Crystal	Space group	Theory	Average DOS within approximately ±0.2 eV of the Fermi level [states/eV per atom]
Pt₄Ir	Immm	DFT (r2SCAN)	1.416